| Crystal | Symmetry | Case | Functional | Remark | Valence band maximum below the vacuum level [eV] |
|---|---|---|---|---|---|
| Y3PSb2 | I4/mmm | (100) surface, 4.2 Å film | r2SCAN+rVV10+SOC | - | 4.27 |
| BeHgS2 | #33 | (100)-oriented surface, 9.6 Å slab | r²SCAN | - | 6.32 |
| Hf3S2Se8Zr2 | #8 | 2D form, layer count 1 | TM | - | 5.79 |
| IN3Rb2 | #127 | (100)-oriented surface, 12.4 Å slab | r²SCAN | - | 5.53 |
| Mg2Pb3S3Se2 | #160 | (11-20)-oriented surface, 4.0 Å slab | HSE | - | 5.76 |
| O4SnSr2 | #64 | (110)-oriented surface, 7.8 Å slab | GGA-PBEsol | - | 5.03 |
| InSSbSn | #160 | (11-20)-oriented surface, 4.8 Å slab | r2SCAN+rVV10 | - | 5.18 |
| BrFSn | #11 | 2D form, 3 layers thick | HSE | doubtful: the cells may differ in a second way, such as a distortion that only some of them made, so their differences needn't come from the stated change | 6.08 |
| Cr2O11Ta2 | #166 | 2D form, layer count 1 | HSE06+D3 | - | 9.44 |
| AlGa3InSb5 | #8 | (010)-oriented surface, 4.4 Å slab | GAM | - | 4.78 |
| AgPSe | #62 | (100)-oriented surface, 18.4 Å slab | HISS+SOC | - | 4.79 |
| Mg2O4Zr | #12 | (010)-oriented surface, 8.3 Å slab | HISS+SOC | - | 5.87 |